Calculated properties

Q: What does DFT (r2SCAN) give for the (110) surface of MnRhCoGa (F-43m) (8.2 Å film)?
A: The net spin moment is 1.30 μB/atom.

Q: What does DFT (r2SCAN) give for Va<sub>Si</sub><sup>0</sup> (site 3 of 5) in monoclinic Ge<sub>11</sub>Si<sub>5</sub> (Cm) (48-atom supercell)?
A: The calculated HOMO-LUMO energy gap ΔE<sub>HL</sub> is 0.000 eV.

Q: What does DFT (PBEsol) give for tetragonal PdGaAl (I4mm)?
A: The average DOS within approximately ±0.2 eV of the Fermi level is 0.233 states/eV per atom, the average band velocity magnitude at E<sub>F</sub> is 10.22 10⁵ m/s, the shear modulus (VRH average) is 37.56 GPa, the VRH Young's modulus is 102.9 GPa, the single-crystal elastic constant C11 is 146.8 GPa and the single-crystal elastic constant C12 is 139.6 GPa.

Q: What does PET-OMat-S (machine-learned potential) give for Pb<sub>Tl</sub> in rhombohedral Tl<sub>2</sub>ZrBr<sub>6</sub> (R-3) (1/8 substitution) (remark: doubtful: it includes the strain energy of another functional's geometry)?
A: The substitution energy is 0.36 eV.

Task: estimate the DFT (LDA) result for Bi substituting for Se (next to 3 Zr) in HfZrS2Se2 (P2/m) (1 in 8).
Answer: calculated HOMO-LUMO energy gap ΔE<sub>HL</sub> 0.000 eV

Q: What does DFT (PBEsol) give for the (100) surface of CsLiCdTe2 (I-4m2) (6.9 Å film)?
A: The electron affinity is 2.98 eV.

Task: estimate the PBEsol+DMFT result for Va<sub>Ge</sub><sup>0</sup> in hexagonal Co<sub>3</sub>GaGe<sub>2</sub> (P6/mmm) (36-atom supercell).
Answer: largest long-lived d-shell local moment in the paramagnetic state 0.569 μB and largest instantaneous d-shell moment m<sub>inst</sub> 1.488 μB

Task: estimate the TASK result for Au3Cu (Pm-3m).
Answer: average DOS within approximately ±0.4 eV of the Fermi level 0.264 states/eV per atom

Q: What does AM05 give for tetragonal Nb<sub>2</sub>CrPt<sub>9</sub> (P4/mmm)?
A: The average DOS within approximately ±0.4 eV of the Fermi level is 0.664 states/eV per atom, the spin polarization near E<sub>F</sub> is 37.23 % and the maximum local spin moment is 3.374 μB.

Task: estimate the rVV10 result for Ge<sub>Bi</sub> (site 1 of 2) in trigonal SiBi<sub>4</sub>Se<sub>7</sub> (P-3m1) (1/12 substitution) (remark: doubtful).
Answer: total magnetic moment per cell 0.314 μB and maximum local spin moment 0.024 μB

Q: What does SG4 give for tetragonal YRhPtSi<sub>2</sub> (P4/nmm)?
A: The average DOS within approximately ±0.4 eV of the Fermi level is 0.373 states/eV per atom.

Task: estimate the hybrid DFT (HSE06) result for the (010) face of orthorhombic NiBi<sub>3</sub> (Pnma) (slab thickness = 8.2 Å) (remark: doubtful: it includes the strain energy of another functional's geometry).
Answer: surface energy per unit area 0.48 J m-2

Task: estimate the DFT (r2SCAN) result for As<sub>Zn</sub> in ilmenite-type ZnTiO<sub>3</sub> (1/8 substitution).
Answer: total magnetic moment per cell 1 μB and maximum local spin moment 0.257 μB

Q: What does PET-MAD-S 1.6 (machine-learned potential) give for Va<sub>Ga</sub><sup>0</sup> (site 2 of 3) in tetragonal Ca<sub>2</sub>Rh<sub>3</sub>NiGa<sub>4</sub> (P-4m2) (30-atom host supercell, chemical potentials taken from the elemental phases)?
A: The defect formation enthalpy ΔH<sub>f</sub> is 1.89 eV.

Q: What does DFT (PBEsol) give for the (100) face of tetragonal Cu<sub>3</sub>Ge (I4/mmm) (slab thickness = 7.3 Å)?
A: The surface energy per unit area is 1.42 J m-2.

Q: What does DFT (PBEsol) give for the (100) face of monoclinic Y<sub>5</sub>TeSe<sub>5</sub> (C2/m) (slab thickness = 12.2 Å)?
A: The vacuum work function is 3.32 eV.

Q: What does DFT (r2SCAN) give for monoclinic Sc<sub>2</sub>InGa<sub>4</sub>AlAs<sub>8</sub> (Pm)?
A: The V/N is 25.0 Å3/atom.

Q: What does optB86b-vdW give for the (010) surface of Be2ZnSe3 (Cc) (5.6 Å film)?
A: The valence band maximum below the vacuum level is 5.99 eV.

Q: What does r²SCAN+rVV10 give for Pb<sub>Si</sub> (site 1 of 3) in monoclinic Ru<sub>6</sub>ZnSi<sub>5</sub> (C2/m) (1/10 substitution)?
A: The average DOS within approximately ±0.4 eV of the Fermi level is 0.297 states/eV per atom.

Q: What does DFT (PBEsol) give for As<sub>Po</sub> (site 2 of 2) in hexagonal Cs<sub>3</sub>PoSe (P-6) (1/6 substitution)?
A: The total magnetic moment per cell is 1 μB and the maximum local spin moment is 0.738 μB.

Task: estimate the hybrid DFT (HSE06) result for FeCo4Ge (C2/m).
Answer: calculated VBM–CBM gap 0.00 eV

Task: estimate the DFT (PBEsol) result for hexagonal FeCoSi (P-62m).
Answer: heat of formation -0.42 eV/atom

Task: estimate the PBEsol+D3(BJ) result for rhombohedral SbSe<sub>2</sub> (R-3m).
Answer: average DOS within approximately ±0.2 eV of the Fermi level 0.626 states/eV per atom

Q: What does r²SCAN+SOC give for orthorhombic Cs<sub>2</sub>PdSe<sub>2</sub> (Immm)?
A: The calculated VBM–CBM gap is 1.09 eV.